crystal; space group; method; result
Cu4Hf2ScGe4; Immm; r2SCAN; "average Bader charge of Sc 1.54 e; average Bader charge of Hf 1.58 e; average Bader charge of Cu -0.26 e; average Bader charge of Ge -0.91 e"
CeRb2Cl8; C2/m; r2SCAN+rVV10; "average Bader charge of Rb 0.89 e; average Bader charge of Ce 2.22 e; average Bader charge of Cl -0.50 e"
RbCdSnBr6; P-31c; r2SCAN+rVV10; "average Bader charge of Rb 0.86 e; average Bader charge of Cd 1.10 e; average Bader charge of Sn 1.46 e; average Bader charge of Br -0.57 e"
AgHgRhCl6; P-31c; r2SCAN; "average Bader charge of Ag 0.69 e; average Bader charge of Hg 0.94 e; average Bader charge of Rh 1.03 e; average Bader charge of Cl -0.44 e"